Simulation summary

gas-phase dissociative ionization e⁻ + SiMe3Cl → SiMe3 + Cl⁺ + 2 e⁻; ωB97M-V//ωB97X-D3(BJ) (remark: not checked against measurements); thermodynamic energy threshold E<sub>thr</sub> at 0 K: 18.14 eV
elementary step Al(CH<sub>3</sub>)Br<sub>2</sub>* + * → Al(CH<sub>3</sub>)Br* + Br* on Mo(321); harmonic transition-state theory on optB88-vdW//rev-vdW-DF2 (remark: the same calculation in rev-vdW-DF2 missed its lab check on barriers; no saddle, as the path falls straight to the products; a reactant or product has no intact minimum; further bonds break past the saddle); 300 °C reverse rate constant per site at unit coverages, log10(k/s⁻¹): 8.5
BBr<sub>3</sub> adsorbed on silanol-terminated α-cristobalite SiO<sub>2</sub>(101), 4.9 single (non-geminal) silanols per nm², 0.61 intact molecules per nm²; rev-vdW-DF2//r²SCAN+rVV10 (remark: the same calculation in r2SCAN+rVV10 missed its lab check); adsorption energy, defined as E(adsorbate/surface) − E(surface) − E(free adsorbate): -0.69 eV
bare tungsten(110), reaction HexSH → C6H13S* + H* (by S-H scission; HexSH = hexanethiol), 1.13 nm² supercell, gas pressure 10 Pa; transition-state theory on rev-vdW-DF2//r²SCAN+rVV10 (remark: this method missed its lab check on sticking probabilities; an upper limit; no saddle was found); log10(r<sub>net</sub> / s⁻¹) per site at 150 °C, competing reactions neglected: 4.4; log10(r<sub>net</sub> / s⁻¹) per site at 250 °C, competing reactions neglected: 4.3; log10(r<sub>net</sub> / s⁻¹) per site at 350 °C, competing reactions neglected: 4.3; log10(r<sub>net</sub> / s⁻¹) per site at 450 °C, competing reactions neglected: 4.3
tetragonal (P42/nmc) HfO2 with Si on 6.25% of the cation sites, clamped to the polar phase's (111) plane at -2% biaxial strain, in its own lowest orientation, one quasi-random Hf30Si2O64 cell; DFT (LDA) (remark: not checked against measurements; the tetragonal cell is distorted, and is tetragonal only on average); one third of the trace of the optical dielectric tensor: 5.01
polar orthorhombic (Pca2_1) ZrO<sub>2</sub>, Gd on 12.5% of cation sites, Ti on 6.25% of cation sites, compensating O vacancies on 3.12% of O sites, cell and ions relaxed to zero stress, single Zr<sub>26</sub>Gd<sub>4</sub>Ti<sub>2</sub>O<sub>62</sub> SQS cell, single-domain state, 1 along the long axis, 3 along P measured from the fluorite phase; DFT (LDA) (remark: not checked against measurements; the polar phase is strongly distorted); elastic stiffness constant C<sub>44</sub>: 71 GPa; elastic stiffness constant C<sub>55</sub>: 64 GPa; elastic stiffness constant C<sub>66</sub>: 81 GPa
C at the coincidence interface of Ru(0001) with N-terminated TiN(111), one solute atom per 1.01 nm², matched at 16:13 surface cells, rotated by 13.9°, TiN strained by 0.3% and 0.3%; DFT (r2SCAN) (remark: this method missed its lab check; an idealized interface, with no sites tried inside the TiN); effect of solute on work of separation, per solute atom, Rice-Wang (positive = cohesion-enhancing, negative = embrittling), TiN-side fracture surface carrying the solute: -0.51 eV; change in interfacial work of separation ΔW<sub>sep</sub> per area, solute on the TiN side after fracture: -0.08 J/m²
Pt_Rh in RhAl(110) (Al/Rh-terminated, site depth 4.3 Å); RPBE on rescaled rev-vdW-DF2 geometries (remark: the same calculation in rev-vdW-DF2 missed its lab check on pure metals); formation energy of substitutional Pt on the Rh site (referenced to the elemental solids): 0.29 eV